Calculated properties

CaMg2Bi6 (space group R-3m), spin-unpolarized / r2SCAN+rVV10 / incompressibility 43 GPa
SrTi3N4 (space group R-3m) / DFT-r2SCAN / incompressibility 226 GPa